Task: estimate the DFT (r2SCAN) result for Remeika phase Sr₃Ir₄Sn₁₃.
Answer: Vzz at the Ir nucleus 5.99 ×10²¹ V/m² and EFG asymmetry (Ir) 0.00

Task: estimate the HSE06 + SOC result for p-type conduction in cubic ruthenium ditelluride (Pa-3).
Answer: Seebeck coefficient at 900 K and a carrier concentration of 1e+18 cm⁻³ -169 uV/K, Seebeck coefficient at 900 K and a carrier concentration of 1e+19 cm⁻³ 424 uV/K, Seebeck coefficient at 900 K and a carrier concentration of 1e+20 cm⁻³ 407 uV/K and Seebeck coefficient at 900 K and a carrier concentration of 1e+21 cm⁻³ 217 uV/K